DFT results

## orthorhombic Ag2Sr2O3 (space group Fdd2, no. 43)
HSE06 results
calculated E_g: 3.2 eV

## triclinic In2Fe3O6 (space group P-1, no. 2), start: HSE06
spin-polarised G0W0 from HSE06 results
energy of the lowest unoccupied d state relative to the CBM (G0W0 on HSE06): 2.72 eV

## rhombohedral CrCu4Se5 (space group R3m, no. 160)
r²SCAN+rVV10 results
V/N: 19 Å³ per atom

## monoclinic V3LiO8 (space group P21/m, no. 11)
r²SCAN+rVV10 results
ρ_calc: 3.63 g/cm^3
E_hull (compound itself excluded from the hull): -14 meV/atom
E_coh per atom: 5.79 eV atom⁻¹